Ru(0001) with 1 ML of H in fcc sites, C atom (in C2H3; bonded to H and C, and to 3 Ru of the surface) of reacted C2H2 (turned into C2H3 (with H from the slab, on Ru)), adsorbed at a surface density of 0.99 × 10¹⁴ per cm² / r2SCAN on r2SCAN+rVV10 geometries (remark: other products may be lower) / net Bader charge of the carbon atom in the ground state: -0.35 e / final-state partial charge on C from Bader analysis, including the charge of the core hole: -1.14 e / ΔN_Bader of the adsorbate (core-hole state minus ground state, overestimates charge transfer): 0.97
clean a-InGaZnO4 slab, C atom (in C2H3O2; bonded to 2 O and C) of reacted acetic acid (split into C2H3O2 (on In and Zn) and H (on O)), adsorbed at a surface density of 0.86 × 10¹⁴ per cm² / r2SCAN on r2SCAN+rVV10 geometries (remark: one small patch, and a learned potential made the glass; other products may be lower) / net Bader charge of the carbon atom in the ground state: 1.65 e
β-Si3N4(0001) (6.0 NH2/nm², 6.0 NH/nm²), C atom (in C5H13O2Si; bonded to 2 H, C and Si) of the adsorbed product of the step N-H* + Si(nPr)(OMe)3 → N-Si(nPr)(OMe)2* + MeOH, adsorbed at a surface density of 0.67 × 10¹⁴ per cm² / r2SCAN on r2SCAN+rVV10 geometries (remark: the product may have lower forms) / net Bader charge of the carbon atom in the ground state: -0.66 e / final-state partial charge on C from Bader analysis, including the charge of the core hole: -1.38 e / ΔN_Bader of the adsorbate (core-hole state minus ground state, overestimates charge transfer): 0.10
bare Mo(110), C atom (bonded to H and 2 N, and to Mo of the surface) of intact adsorbed imidazole, coverage 0.89 per nm² / r2SCAN on r2SCAN+rVV10 geometries / net Bader charge of the carbon atom in the ground state: 0.37 e / final-state partial charge on C from Bader analysis, including the charge of the core hole: -0.47 e / ΔN_Bader of the adsorbate (core-hole state minus ground state, overestimates charge transfer): 0.79
hydroxylated m-HfO2(-111) slab with 2.3 singly coordinated and 2.3 bridge-bonded OH groups per nm² of surface, C atom (bonded to 3 H and N; one of 4 alike) of intact adsorbed SiMe2(NMe2)2, adsorbed at a surface density of 0.76 × 10¹⁴ per cm² / r2SCAN on r2SCAN+rVV10 geometries / net Bader charge of the carbon atom in the ground state: 0.27 e / final-state partial charge on C from Bader analysis, including the charge of the core hole: -0.82 e / ΔN_Bader of the adsorbate (core-hole state minus ground state, overestimates charge transfer): 0.12 / difference between the highest and lowest initial-state C 1s shifts of like atoms: 0.27 eV
SiO2(101) (α-cristobalite, 4.9 OCH3 nm⁻²), surface C atom (bonded to 3 H and O; level with the surface's top heavy atom; one of 8 alike) / r2SCAN on r2SCAN+rVV10 geometries / net Bader charge of the carbon atom in the ground state: 0.46 e / final-state partial charge on C from Bader analysis, including the charge of the core hole: -0.58 e / difference between the highest and lowest initial-state C 1s shifts of like atoms: 0.20 eV
bare Si(100), with buckled dimers (p(2×2)), C atom (bonded to 2 O and C, and to Si of the surface) of intact adsorbed acetic acid, coverage 0.85 per nm² / r2SCAN on r2SCAN+rVV10 geometries / net Bader charge of the carbon atom in the ground state: 0.56 e / final-state partial charge on C from Bader analysis, including the charge of the core hole: -0.25 e / ΔN_Bader of the adsorbate (core-hole state minus ground state, overestimates charge transfer): 0.48
4H-silicon carbide (space group P63mc), carbon antisite on the silicon site neighboring the hydrogen interstitial, 4H polytype, +1 charge state, Si site with 4 C neighbors at 1.88–1.89 Å / DFT (r2SCAN) / Bader charge of one C atom 0.8 Å from the defect center: -0.03 e / C Bader charge (mean of 3 atoms, 1.8 Å from defect centre): -1.81 e / Bader charge of one C atom 1.9 Å from the defect center: -2.08 e / Si Bader charge (mean of 3 atoms, 2.9 Å from defect centre): 2.76 e / Si Bader charge (mean of 5 atoms, 3.0 Å from defect centre): 2.69 e / Bader charge of one C atom 3.1 Å from the defect center: -2.73 e
bare Cu(111), C atom (bonded to H, O and C) of intact adsorbed benzaldehyde, coverage 1.14 per nm² / r2SCAN on r2SCAN+rVV10 geometries / net Bader charge of the carbon atom in the ground state: 0.79 e / final-state partial charge on C from Bader analysis, including the charge of the core hole: -0.44 e / ΔN_Bader of the adsorbate (core-hole state minus ground state, overestimates charge transfer): 0.95
hydroxylated m-ZrO2(-111) slab with 4.5 bridge-bonded OH per nm² of surface, C atom (in C9H17N2O3Zr; bonded to H, 2 C and Zr; C-C 1.41 to 1.52 Å, C-Zr 2.50 Å; one of 2 alike) of the adsorbed product of the step O-Zr(C5H5)(NMe2)2* + O3 → O-Zr(NMe2)2(C5H5O3)* (earlier: ZrCp(NMe2)3 binds at O-H and loses NMe2 as HNMe2), adsorbed at a surface density of 0.75 × 10¹⁴ per cm² / r2SCAN on r2SCAN+rVV10 geometries (remark: the product may have lower forms) / net Bader charge of the carbon atom in the ground state: -0.19 e / final-state partial charge on C from Bader analysis, including the charge of the core hole: -1.22 e / ΔN_Bader of the adsorbate (core-hole state minus ground state, overestimates charge transfer): 0.20 / difference between the highest and lowest initial-state C 1s shifts of like atoms: 0.15 eV
germanium-I, substitutional carbon dopant neighboring the oxygen interstitial, at the measured lattice, charge 0, atom: C with 4 Ge at 2.05 to 2.11 Å, part of the defect / DFT (r2SCAN) / net Bader charge on C in the ground state: -1.18 e
bare C54-TiSi2(001), C atom (bonded to 3 H and Si; one of 3 alike) of intact adsorbed SiHMe3, coverage 0.64 per nm² / r2SCAN on r2SCAN+rVV10 geometries (remark: the thin slab distorts; the surface is metastable, as it has a lower form; at best metastable, as a reacted form is lower) / net Bader charge of the carbon atom in the ground state: -0.80 e / difference between the highest and lowest initial-state C 1s shifts of like atoms: 0.06 eV